Within r²SCAN, Ta4GaSi [P4/nbm] is found to have a formation energy of -0.46 eV per atom. cubic RbW₃₁ [No. 225] (NM calculation) was studied in r²SCAN, where its formation energy equals 0.31 eV per atom. Within r2SCANh, CaBe15Se8S8 [Fmm2] is found to have a formation energy of -1.10 eV per atom. CeRh3 [Pm-3m] was studied in r²SCAN, where its formation energy equals -0.66 eV per atom. Within r²SCAN, tetragonal MgPd₂Ag [No. 139] is found to have a formation energy of -0.44 eV per atom. Within r2SCAN+rVV10, rhombohedral Bi₂InTe₄ [No. 166] is found to have a formation energy of -0.28 eV per atom. triclinic AgGa₇Si₈O₂₈ [No. 1] was studied in r²SCAN, where its formation energy equals -2.42 eV per atom. rhombohedral Pb₇Sn₂₄BTe₃₂ [No. 160] was studied in HSEsol, where its formation energy equals -0.26 eV per atom. Within r2SCAN+rVV10, orthorhombic VOBr (vanadium(III) oxybromide) [No. 59] is found to have a formation energy of -2.02 eV per atom. orthorhombic WPt₂ [No. 71] was studied in r²SCAN, where its formation energy equals -0.35 eV per atom. Within GGA-PBEsol, Nb3Co3C [Fd-3m] is found to have a formation energy of -0.33 eV per atom. trigonal BaMg₂O₃ [No. 164] was studied in r²SCAN, where its formation energy equals -2.57 eV per atom. tetragonal Si₂BAs [No. 122] was studied in r²SCAN, where its formation energy equals -0.09 eV per atom. rhombohedral BiZn₈Sc₁₅O₃₂ [No. 166] was studied in HSE06, where its formation energy equals -2.93 eV per atom. trigonal AlGeO₃ [No. 162] was studied in r²SCAN, where its formation energy equals -2.46 eV per atom. AgCu15Ga16Te16S16 [P1] was studied in r2SCANh, where its formation energy equals -0.54 eV per atom. ZnH2C4O4 [C2/c] was studied in r²SCAN, where its formation energy equals -0.81 eV per atom. ζ-niobia was studied in r²SCAN, where its formation energy equals -2.89 eV per atom. When Nb2O5 (phase not stated) is measured, the formation enthalpy is -455.2 kcal/mol (298 K, combustion calorimetry). Within r2SCAN+U, Sr2Fe2O5 [Fmmm] is found to have a formation energy of -2.39 eV per atom. In experiments on Sr2Fe2O5 (Ima2), the formation enthalpy is -509.6 kcal/mol (298 K). triclinic In₂Ir₂O₇(OH) [No. 1] was studied in r²SCAN, where its formation energy equals -1.22 eV per atom. monoclinic PdIn₁₆Ge₁₆Te₄₇ [No. 8] was studied in r2SCAN+rVV10, where its formation energy equals -0.25 eV per atom. Within HSE06, orthorhombic ErBiO₃ [No. 73] is found to have a formation energy of -2.37 eV per atom. monoclinic Sc₂SnTe₄ [No. 12] was studied in r2SCAN+rVV10, where its formation energy equals -1.06 eV per atom. Within r2SCAN+U+rVV10, monoclinic Ba₂V₃O₉ [No. 4] is found to have a formation energy of -2.84 eV per atom. Within HSEsol, monoclinic Mg₈Sn₈Sb₁₅N [No. 5] is found to have a formation energy of -0.16 eV per atom. Within r²SCAN, tetragonal Ta₅Mo₄Mn [No. 123] is found to have a formation energy of -0.16 eV per atom. Within r²SCAN, cubic CdSc₂S₄ [No. 227] is found to have a formation energy of -1.82 eV per atom. Mn6Fe7 [Cm] was studied in r²SCAN, where its formation energy equals 0.29 eV per atom. Within r2SCAN+U, orthorhombic Ba₇Cu₂₄CoO₃₂ [No. 42] is found to have a formation energy of -1.26 eV per atom. Within r²SCAN, tetragonal SrRh₄As₃ [No. 123] is found to have a formation energy of -0.76 eV per atom. Within GGA-PBEsol, LaScSi [I4/mmm] is found to have a formation energy of -0.64 eV per atom. Li2PoBr6 [P-31m] was studied in r2SCAN+rVV10, where its formation energy equals -1.09 eV per atom.